Calculated properties

- CsKPtP$_2$ (cesium potassium platinum phosphide) in Cmcm: HSE06 calculated minimum direct energy gap 1.85 eV
- Li2SrTiO4 in I-42m: HSE06 calculated minimum direct energy gap 6.51 eV
- Mg$_2$RhH$_5$ (magnesium rhodium hydride) in I4mm: HSE06 calculated minimum direct energy gap 2.69 eV
- Mg2ScO2(BO3) in P2/m: HSE06 calculated minimum direct energy gap 3.36 eV
- Cs$_2$AlF$_5$ (cesium aluminum fluoride) in P4/mmm: PBEsol calculated minimum direct energy gap 6.21 eV
- BaSeO4 in Pnma: HSE06 calculated minimum direct energy gap 6.32 eV, ρ 4.81 g/cm³, energy relative to the most stable decomposition products -139 meV atom⁻¹
- LaTiOsO$_6$ (lanthanum titanium osmium oxide) in P2/c: r²SCAN calculated minimum direct energy gap 1.57 eV
- CaUO3 in Pnma: HSE06 calculated minimum direct energy gap 2.50 eV
- Cs$_2$MoF$_6$ (cesium molybdenum fluoride) in P$\bar{3}$m1: r2SCAN+U calculated minimum direct energy gap 1.94 eV
- NaSiO$_2$(OH) in P1: HSE06 calculated minimum direct energy gap 6.61 eV
- K$_2$AgF$_6$ (potassium silver fluoride) in I4/mmm: r2SCANh calculated minimum direct energy gap 1.55 eV, ρ 3.54 g/cm³
- NaLuO$_2$ (sodium lutetium oxide) in I4$_1$/amd: HSE06 calculated minimum direct energy gap 5.62 eV, ρ 7.41 g/cm³, energy relative to the most stable decomposition products 14 meV atom⁻¹